Simulation summary

| formula | symmetry | system | method | remark | result |
|---|---|---|---|---|---|
| Cu2HgGeSSe3 | Cm | - | GAM | - | calculated HOMO-LUMO energy gap ΔE_HL 0.061 eV |
| K₃RbLi₄Te₄ | I4mm | - | optB88-vdW | doubtful: it includes the strain energy of another functional's geometry | mixing enthalpy with respect to P4/nmm RbLiTe and P4/nmm KLiTe 3.072 meV/atom |
| LaZr₂Ga₂ | I4/mmm | neutral lanthanum self-interstitial (Laᵢ), supercell of 25 atoms | HSEsol | - | electronic DOS in a window of about ±0.4 eV centered on the Fermi energy 0.730 states/eV per atom |
| Zr4AlN2 | Cmcm | neutral O interstitial, 28-atom cell, from the pure elements | DFT-PBEsol | doubtful: it relaxed to a cell whose proportions differ from the given one's by over 8% | ΔE_f -3.72 eV |
| MnCoTe₂ | P4̄m2 | sheet, N = 3 layers | PBEsol+DMFT | - | highest long-lived on-site d-electron moment in the paramagnetic (PM) phase 3.124 μ_B; largest equal-time local magnetic moment of any d shell 3.390 μ_B |
| Ca2SbAt | R-3m | Br substituting for At, 1 in 7 | hybrid DFT (HSE06) | doubtful: it includes the strain energy of another functional's geometry | energy of substitution -0.20 eV |
| Pd₅Au₄Bi | P4/mmm | (110) facet, 4.7 Å thick | HISS | doubtful: it includes the strain energy of another functional's geometry | surface energy γ 0.92 J/m2 |
| Pt₃Ge₂ | Cmcm | scandium substitutional on germanium (Sc(Ge)) (7-fold site), 1 of 12 replaced | hybrid DFT (HSE06) | - | energy of substitution -1.17 eV |
| HfSnPt2Se8 | C2/m | neutral Hf-on-Pt antisite, 24-atom cell | r2SCAN+rVV10 | - | electronic DOS in a window of about ±0.4 eV centered on the Fermi energy 0.177 states/eV per atom |
| MgHg₄S₄Te | I4̄m2 | - | PBE0 | - | calculated VBM–CBM gap 0.90 eV |
| Ba2AgAuSb2 | P-6m2 | neutral Au vacancy, 24-atom cell | DFT-PBEsol | - | electronic DOS in a window of about ±0.4 eV centered on the Fermi energy 0.219 states/eV per atom |
| InBiO₄ | Cmmm | (100) facet, 10.2 Å thick | DFT (r2SCAN) | - | surface energy γ 1.58 J/m2 |
| SrInP | Pnma | (100) surface, 3.7 Å film | PET-MAD-S 1.6 (machine-learned potential) | - | surface energy γ 0.65 J/m2 |
| alpha-dilithium oxide | - | rhenium substitutional on lithium (Re(Li)), doped with 2.5% rhenium | hybrid DFT (HSE06) | - | cell parameter a 4.657 Å; per-atom volume change ΔV/V_0 6.007 % |
| MnAsS₄ | C2/m | sheet, layer number N = 1 | r2SCAN+rVV10 | - | work function Φ 5.70 eV |
| Sc₂Co₂Si | Immm | (100) facet, 7.5 Å thick | HISS | - | calculated VBM–CBM gap 0.00 eV |